BPSG (Si₂₈B₆P₄O₇₅ model, Si:B:P = 14:3:2), reaction P-O + H2O → P-OH + H-O of one molecule with one P-O bond, mean over 3 typical bonds | PBE0-D3(BJ) on r2SCAN+rVV10 geometries (remark: the same calculation in r2SCAN+rVV10 missed its lab check on reaction energies; the glass is a bond-switching model) | reaction energy (from the free gas and the empty glass, negative if favourable) -0.42 eV
the reaction CH2CH* → CH2* + CH* on Mo(110) | rev-vdW-DF2 (remark: not checked against measurements) | reaction energy (each species adsorbed separately) -0.38 eV
SiClF₃* -> SiF₃* + Cl* on PtSi(011) with Si termination, in the b < a < c setting | optB88-vdW//rev-vdW-DF2 (remark: not checked against measurements) | reaction energy (each species adsorbed separately) -1.26 eV
amorphous SrTiO3, reaction Ti-O + H2O → Ti-OH + H-O of one molecule with one Ti-O bond, at one 1.8 Å bond picked for a low transition state, with the attacked Ti bonded to 5 O, and the leaving O to 1 Ti and 3 Sr at angles of 100°, 100° and 106° to the bond | rev-vdW-DF2 on r2SCAN+rVV10 geometries (remark: the same calculation in r2SCAN+rVV10 missed its lab check on reaction energies; a learned potential made the glass; other bonds change too; the search is unsure in glasses with a metal; the attacked bond doesn't fully break) | reaction energy (from the free gas and the empty glass, negative if favourable) -0.54 eV